Ni₄Hg₃Si₃ (Pm) was studied in SevenNet-0 (machine-learned potential) (remark: doubtful: it relaxed to a cell whose proportions differ from the given one's by over 8%; without LO-TO splitting), where its maximum zone-center phonon frequency (no LO-TO splitting) equals 407 cm⁻¹.